DFT results

formula	symmetry	system	functional	remark	result
SiHCl$_3$(ads) → SiHCl$_2$(ads) + Cl(ads) on Si-terminated tetragonal MoSi$_2$(112)	-	-	harmonic transition-state theory on optB88-vdW//rev-vdW-DF2	the same calculation in rev-vdW-DF2 missed its lab check on barriers	log10 of the forward rate constant in s⁻¹ (200 °C) 5.8; log10 of the forward rate constant in s⁻¹ (300 °C) 6.9; log10 of the forward rate constant in s⁻¹ (400 °C) 7.7; log10 of the backward rate constant in s⁻¹ (300 °C, per site at unit coverages) -4.3; log10 of the reaction probability per collision from the gas (300 °C) -5.0
amorphous In-Ga-Zn oxide (In:Ga:Zn = 3:1:2)	-	H atom (neighbours Zn at 1.78 Å (which has 4 O), In at 1.96 Å (5 O), In at 2.10 Å (5 O); nearest O at 2.61 and 2.68 Å) at an O vacancy holding one H (charge +1; as H on metal; the missing O was bonded to 2 In, 1 Ga and 1 Zn; nearest metals Zn at 1.8 Å, In at 2.0 Å, In at 2.1 Å, Ga at 2.8 Å and Ga at 3.5 Å)	HSE06 on r2SCAN geometries	such values missed their lab check, which had only other elements; a learned potential made the glass; the sign means little, as η is near 1	quadrupole coupling C_Q of ²H 0.041 MHz; field-gradient asymmetry η 1
the gas-phase reaction Cu(hfac)2(OH2) → Cu(hfac)2 + H2O	-	hfac: hexafluoroacetylacetonato	a collision-limit estimate on PBE0-D3(BJ)	not checked against measurements; at the collision or kT/h limit	log10 of an upper bound on the high-pressure rate constant in s⁻¹ (400 °C) 13.1
Ta	Im-3m	Al on Ta's site	r²SCAN	the same calculation in PBEsol missed its lab check	relaxation volume -2.1 Å³; slope of the formation energy with tensile biaxial strain in the (110) plane 25 meV/%; slope of the formation energy with tensile strain under uniaxial stress along [100] 7 meV/%
bare Ru(0001)	-	bis(ethylcyclopentadienyl)ruthenium adsorbed on a full inhibitor layer of pivalic acid (bound by tBuCOOH → C5H9O2* + ½ H2; 3.8 per nm²), 1.57 nm² cell	optB88-vdW//r2SCAN+rVV10	not checked against measurements	molecular adsorption energy (negative if bound) -0.85 eV
Hf$_{0.5}$Zr$_{0.5}$O$_2$:Sc (Pca2₁, 6.25% cation-site substitution, 1.56% of O sites vacant for charge balance)	-	ε$_{xx}$ = ε$_{yy}$ = +2% referred to the polar phase's (001) plane, this phase's own lowest-energy orientation, one SQS realization, Hf$_{15}$Zr$_{15}$Sc$_2$O$_{63}$	r2SCAN+rVV10	-	effective coordination number of Sc 6.0; mean bond length of Sc 2.145 Å; effective coordination number of Hf 6.6; mean bond length of Hf 2.137 Å; effective coordination number of Zr 6.5; mean bond length of Zr 2.149 Å
an O vacancy in amorphous In-Ga-Zn oxide (In:Ga:Zn = 1:1:4)	-	156-atom sample no. 2, Fermi level at the conduction band minimum, against ½O2	HSE	a learned potential made the glass; not checked against measurements; corrected for the glass's own relaxation	lowest formation energy plus long-range migration barrier (charge +2) 3.52 eV
reaction Ta(N(CH3)2)2* → Ta(N(CH3)2)* + N(CH3)2* on N-terminated ε-TaN(10-11)	-	-	r2SCAN+rVV10//rev-vdW-DF2	the same calculation in rev-vdW-DF2 missed its lab check	activation barrier from the adsorbed reactant 0.98 eV
Hf$_{0.5}$Zr$_{0.5}$O$_2$:Ba (Pca2₁, 6.25% cation-site substitution, 3.12% of O sites vacant for charge balance)	-	stress-free, Hf$_{15}$Zr$_{15}$Ba$_2$O$_{62}$ SQS supercell, one configuration	GGA-PBEsol	not checked against measurements	Hill bulk modulus 181 GPa; Hill shear modulus 92 GPa
N occupying the oxygen site in underdense a-InGaZnO$_4$ (ρ = 5.24 g cm⁻³)	-	site: O, original bonds: O–Zn 1.86 Å, O–Zn 1.89 Å, O–In 2.05 Å	HSE06 (relaxed in HSE06)	a learned potential made the glass; not checked against measurements, and a related check on crystals missed; one site in one model	transition level below conduction band (+1/0) 1.42 eV; transition level below conduction band (0/-1) 0.64 eV; transition level above valence band (+1/-1) 1.62 eV; transition level above valence band (+1/0) 1.22 eV; transition level above valence band (0/-1) 2.01 eV
Ti on Hf's site in a stack of monoclinic HfO2(001) between Ti3AlC(001) electrodes	-	3.0 Å from the electrode's outer plane at interface 1, at a site bonded to 6 O, 7.5×10¹³ per cm²	HSE	one site in one model; includes a false magnetism of the electrode; far spins add noise; a hybrid's energy for a metal is a doubtful reference; not checked against measurements	formation energy at the electrode's Fermi level (against hcp Ti and hcp Hf) 0.44 eV
α-Al$_2$O$_3$(0001) hydroxylated to 15.3 bridge-bonded OH per nm²	-	ordered monolayer of the aminosilane C6H17NSi (O-H* + R-SiMe2(NMe2) → O-SiMe2R* + HNMe2, R = ethyl), surface density 3.41 molecules per nm², 2 in each cell	rev-vdW-DF2	-	mean number of bonds to the surface 1 per molecule; mean bond length from the molecule's Si to the surface's O 1.67 Å